{"compound": "orthorhombic NbNiSi", "space_group": "Pnma, no. 62", "method": "HISS", "volume per atom [A^3/atom]": 13}